{"compound": "cubic In₂O₃", "system": "Gd at the In position (Gd_{In}) (site 2 of 2), 1-in-16 replacement", "method": "PBEsol", "substitution energy [eV]": -4.32}
{"compound": "SrPbCdO2Cl2", "space_group": "Cm", "system": "Br substituting for Cl (next to 2 Cd and 2 Sr), 1 in 8", "method": "r2SCAN", "substitution energy [eV]": 0.37}
{"compound": "MgScSe2", "space_group": "P-3m1", "system": "S substituting for Se (next to 3 Mg and 3 Sc), 1 in 18", "method": "HSE06", "substitution energy [eV]": -0.30}
{"compound": "tetragonal MoRu₄Al₃", "space_group": "I4/mmm", "system": "Ir at the Ru position (Ir_{Ru}), 1-in-16 replacement", "method": "r2SCAN+rVV10", "remark": "doubtful: it includes the strain energy of another functional's geometry", "substitution energy [eV]": -0.66}
{"compound": "hexagonal Th₅Pb₄", "space_group": "P6₃/mcm", "system": "As at the Pb position (As_{Pb}) (9-fold site), 1-in-16 replacement", "method": "SCAN+rVV10", "remark": "doubtful: it includes the strain energy of another functional's geometry", "substitution energy [eV]": -0.82}
{"compound": "rhombohedral WMoS₂Te₂", "space_group": "R3m", "system": "Bi at the Mo position (Bi_{Mo}), 1-in-4 replacement", "method": "rVV10", "substitution energy [eV]": 3.76}
{"compound": "Ca2Pt3AlSi4", "space_group": "C222", "system": "Ni substituting for Pt (4-fold site), 1 in 9", "method": "r2SCAN", "substitution energy [eV]": 1.24}
{"compound": "WMo₄S₄Se₆", "system": "Sb at the Se position (Sb_{Se}) (site 1 of 6) in a sheet, 1-in-12 replacement", "method": "MS1", "remark": "doubtful: it includes the strain energy of another functional's geometry", "substitution energy [eV]": 2.00}
{"compound": "cubic ZrCoNiSn", "space_group": "F-43m", "system": "Fe at the Co position (Fe_{Co}), 1-in-8 replacement", "method": "PBEsol", "substitution energy [eV]": 0.35}
{"compound": "cubic PtPd₆Ag", "space_group": "Fm-3m", "system": "Cd at the Pd position (Cd_{Pd}), 1-in-24 replacement", "method": "vdW-DF-C09", "remark": "doubtful: it includes the strain energy of another functional's geometry", "substitution energy [eV]": -1.15}
{"compound": "trigonal TiTa₂Nb₅C₄", "space_group": "P3m1", "system": "W at the Ti position (W_{Ti}), 1-in-4 replacement", "method": "HSE06", "substitution energy [eV]": 0.27}
{"compound": "A15 Cr₃Ge", "system": "Mn at the Ge position (Mn_{Ge}), 1-in-8 replacement", "method": "r2SCAN+rVV10", "substitution energy [eV]": 1.02}